First-principles data

Crystal & Space group & System & Theory & Remark & Result \\
\hline
SrTl$_3$ & Fm$\bar{3}$m, #225 & wavelength: 532, thickness: 10 & PBEsol, for the best-conducting or the mean polarisation & - & ħω_p of the lowest plasmon (most conductive polarisation or polarisation average) 9.70 eV \\
LuCCl & C2/m, #12 & - & r2SCAN+rVV10, for the best-conducting or the mean polarisation & - & ħω_p of the lowest plasmon (most conductive polarisation or polarisation average) 2.77 eV \\
PdAsSe & P2$_1$3, #198 & - & r2SCAN, for the best-conducting or the mean polarisation & - & ħω_p of the lowest plasmon (most conductive polarisation or polarisation average) 19.88 eV \\
ordered Ta$_{0.5}$Nb$_{0.5}$S$_2$ & P$\bar{6}$m2, #187 & wavelength: 633, thickness: 10 & r2SCAN, for the best-conducting or the mean polarisation & - & ħω_p of the lowest plasmon (most conductive polarisation or polarisation average) 22.41 eV \\
Ti6C3O4 & R-3m & wavelength: 633, thickness: 10 & r2SCAN+rVV10, for the best-conducting or the mean polarisation & - & ħω_p of the lowest plasmon (most conductive polarisation or polarisation average) 1.71 eV \\
CaBC & P$\bar{6}$m2, #187 & wavelength: 633, thickness: 10 & PBEsol, for the best-conducting or the mean polarisation & - & ħω_p of the lowest plasmon (most conductive polarisation or polarisation average) 17.50 eV; ħω at interband Im ε = 1 (best-conducting or mean polarization) 1.31 eV \\
PbTi$_4$Cl$_4$ & P$\bar{3}$m1, #164 & - & r2SCAN, for the best-conducting or the mean polarisation & - & ħω_p of the lowest plasmon (most conductive polarisation or polarisation average) 4.57 eV \\
SrRh2B2 & Fddd & - & r2SCAN, for the best-conducting or the mean polarisation & - & ħω_p of the lowest plasmon (most conductive polarisation or polarisation average) 12.89 eV \\
CaNi$_2$Zn$_2$ & I4/mmm, #139 & wavelength: 633, thickness: 10 & PBEsol, for the best-conducting or the mean polarisation & above a zero of ε1 at 5.71 eV that is too damped to count & ħω_p of the lowest plasmon (most conductive polarisation or polarisation average) 11.40 eV \\
ZrBe2 & P6/mmm & - & r2SCAN+rVV10, for the best-conducting or the mean polarisation & - & ħω_p of the lowest plasmon (most conductive polarisation or polarisation average) 5.87 eV \\
MgZnP2 & P4/mmm & - & r2SCAN, for the best-conducting or the mean polarisation & - & ħω_p of the lowest plasmon (most conductive polarisation or polarisation average) 17.61 eV \\
BaGa$_2$Al$_2$ & I4/mmm, #139 & - & r2SCAN, for the best-conducting or the mean polarisation & - & ħω_p of the lowest plasmon (most conductive polarisation or polarisation average) 12.31 eV \\